First-principles data

Crystal & Symmetry & Method & Remark & Result \\
\hline
tetragonal SrTa2Nb2O6 & #123 & DFT (r2SCAN) & - & absorptive part ε2 of the interband dielectric function averaged from 800 to 2500 nm 6.1 \\
monoclinic Pd8Al2B & #12 & DFT (r2SCAN) & - & orbital-resolved DOS at EF for Pd 4d (eV⁻¹ per Pd atom) 0.26; orbital-resolved DOS at EF for Al 3p (eV⁻¹ per Al atom) 0.32; orbital-resolved DOS at EF for B 2p (eV⁻¹ per B atom) 0.33 \\
monoclinic Ba6AuBi2I3 & #12 & r2SCAN+rVV10 & - & volume per atom 44 Å3/atom \\
orthorhombic AcSnH & #63 & DFT (r2SCAN) & - & real relative permittivity (n² − k²) at 633 nm 8.6; optical dielectric constant (imaginary part, 633 nm) 15 \\
orthorhombic HfPd6In5 & #65 & DFT (r2SCAN) & - & CIELAB lightness L* 78; a* value -2; b* 3; CIE 1976 a,b chroma 4 \\
Sc4Bi3Se & Cmmm & r2SCAN+rVV10 & - & NN Sc–Se separation 2.85 Å; NN Sc–Bi separation 2.93 Å \\
tetragonal Ba2PtGa7 & #115 & DFT (r2SCAN) & - & absorptive part of the interband relative permittivity at 3 eV 13; absorptive part of the interband relative permittivity at 5 eV 7.0 \\
rhombohedral CuAg6Au12 & #148 & DFT (r2SCAN) & - & Vzz at the Cu nucleus 1.75 ×10²¹ V/m²; (Vxx − Vyy)/Vzz at the Cu site 0.00; magnitude of e²qQ/h at the Cu site 9.33 MHz; position of the highest-frequency peak in the copper NQR spectrum 4.67 MHz; Vzz at the Ag nucleus 1.43 ×10²¹ V/m²; (Vxx − Vyy)/Vzz at the Ag site 0.75 \\
C26H38CuN4O8 & P1 & r2SCAN+rVV10 shifted to the HSE06 gap & - & n (λ = 589 nm, E at 29° to b) 1.58; refractive index at 589 nm in a direction 25° from the a axis 1.59; n (λ = 589 nm, E at 21° to c) 1.63 \\
BaCuAuGe2 & I-4m2 & DFT (r2SCAN) & - & worst-axis ρ0λ 16.0 ×10⁻¹⁶ Ω m² \\
hexagonal ZnHf4N3 & #194 & DFT (r2SCAN) & - & unscreened free-carrier plasma energy ħω_p 3.27 eV; lowest principal unscreened plasma frequency 2.97 eV; lowest plasmon energy ħω_pl 15.44 eV; plasmonic FOM (−Re ε/Im ε) at 633 nm 0.31; solar energy absorption of an opaque layer 37 %; visible light transmission (VLT) through a 10 nm film 25 % \\
Tl-2212 (Tl-2212) & - & r2SCAN+U & - & magnitude of e²qQ/h at the Cu site 17.8 MHz; position of the highest-frequency peak in the copper NQR spectrum 8.92 MHz \\
tetragonal TaVNi14 & #123 & DFT (r2SCAN) & - & density of states at the Fermi level 0.84 per eV per atom \\
tetragonal BaLaAu & #107 & DFT (r2SCAN) & metallic, and in good metals electrons carry most of the heat & Pugh's ratio B/G 2.44; P-wave velocity VP 2.59 km/s; transverse wave speed cT 1.33 km/s; average elastic wave velocity vm 1.49 km/s; Debye temp. 133 K; κph,min 0.26 W/(m K) \\
monoclinic AgZn3Al4 & #12 & DFT (r2SCAN) & - & average Bader charge of Ag -0.44 e; average Bader charge of Zn -0.28 e; average Bader charge of Al 0.32 e \\
Ba3AlO4F & Pnma & r2SCAN+SOC & - & valence-band spin splitting Δv 0.00 meV; k-linear spin-splitting coefficient of the valence band 0.00 eV Å; conduction-electron spin splitting 0.00 meV; conduction-band spin-splitting coefficient α 0.00 eV Å \\